1. YScO3 in Pnma, at 600 K: r2SCAN meta-GGA frequency below which heat is carried (50%) 72 cm-1, frequency below which heat is carried (90%) 364 cm-1